Compound & Space group & Case & Functional & Result \\
\hline
TiCo4Ge6 & I-42m, No. 121 & (001) face, 12.7 Å thin film & HISS & density of states within about 0.2 eV of the Fermi level 0.318 states/eV per atom \\
Ca4Mg & I4/m, No. 87 & - & HSE06 & computed band gap 0.00 eV \\
Mn2Fe5Co & I4mm, No. 107 & (100) face, 3.9 Å thin film & MEAM (force field) & surface energy 1.98 J/m2 \\
CoCr2SSe3 & P1, No. 1 & - & PBEsol & lattice constant a 3.400 Å; lattice constant b 5.983 Å; lattice constant c 6.330 Å \\